## Ga<sub>2</sub>Si<sub>2</sub>Se<sub>7</sub> (C2/m, No. 12)
SevenNet-0 (machine-learned potential) results
isotropic shear modulus μ (Hill approximation): 14.58 GPa
VRH-averaged elastic modulus E: 37.12 GPa
Poisson's ratio from the Hill-averaged bulk and shear moduli: 0.273
longitudinal acoustic velocity (polycrystalline average): 3.348 km s⁻¹
transverse elastic wave velocity in the polycrystal: 1.870 km s⁻¹
θ<sub>D</sub>^el: 206.3 K